Computed values

[PBEsol+SOC] ordered W0.5Mo0.5S2 [No. 187]: average electron effective mass = 0.53 m_e
[PBEsol] ZnIn2O4 [No. 62], +2.4% uniaxial strain parallel to [100]: average electron effective mass = 0.22 m_e
[LDA] ordered Mg0.75Zn0.25S [No. 12], under biaxial strain of +2.4% in the (010) plane, other dimensions fixed: average electron effective mass = 0.31 m_e
[r2SCAN] TiGeSi2O8 [P3m1], at 20 GPa: average electron effective mass = 0.87 m_e